MoO2Cl2 adsorbate on a hydroxylated monoclinic ZrO2(-111) surface with a bridging OH coverage of 4.5 per nm², molecular adsorption, coverage 0.75 nm⁻² / r²SCAN+rVV10 (remark: a bond of the surface opens) / shortest bond from adsorbate Cl to surface Zr: 2.89 Å / shortest bond from adsorbate O to surface Zr: 2.24 Å / shortest bond from adsorbate Mo to surface O: 2.00 Å / shortest hydrogen bond (O-H···O, from the surface's H to the acceptor): 1.90 Å / largest change in Mo-Cl bond length on adsorption: 0.320 Å / largest change in Mo-O bond length on adsorption: 0.080 Å